crystal; symmetry; theory; magnetization M [μ_B/atom]
Lu3TaO4N2; P2_1; HSE; 0.00
Cs3ScCl6; P21/c; r²SCAN+rVV10; 0.00
Sr2NiO2Cl2; I4/mmm; GGA-PBE; 0.13
Hf3Nb2Si3; P63/mcm; GGA-PBE; 0.00